At the DFT (LDA) level, Na2Al2S3Te [C2] shows an average volume per atom of 23.6 Å³ per atom.
According to PBEsol+SOC, Cs2AgInCl6 double perovskite [Fm-3m] has a calculated bandgap of 0.91 eV.
At the HISS level, TlSbF4 [C2] ((001) biaxial strain, ε_∥ = +2%, ε_⊥ = 0) (remark: without LO-TO splitting) shows a maximum zone-center phonon frequency (no LO-TO splitting) of 556 cm⁻¹.
At the DFT (r2SCAN) level, Mg2TeSe [P4/nmm] (superlattice period 2 + 2) shows a density of 4.510 g cm⁻³, an average nearest-neighbor distance of 2.720 Å, an a-axis lattice constant of 4.057 Å, a unit cell dimension c of 11.42 Å, an average distance from Se to its 6 nearest neighbors of 2.805 Å and an average distance from Te to its 6 nearest neighbors of 2.926 Å.
According to DFT (r2SCAN), BaSrAsBr [R3m] (remark: doubtful) has a directional harmonic mean hole mass ⟨1/m_h*⟩⁻¹ of 1.625 m_0.
According to M06-SX, Na2ScMnSe4 [P2/m] has a calculated bandgap of 0.00 eV.
According to DFT (r2SCAN), NbIr7 [Fm-3m] has an electron-phonon coupling constant λ of 0.527 and an electronic MFP λ_e (T = 300 K) of 6.450 nm.
At the TPSS level, CaScZn4 [F-43m] (remark: doubtful: it includes the strain energy of another functional's geometry) shows an E_f of -0.25 eV per atom.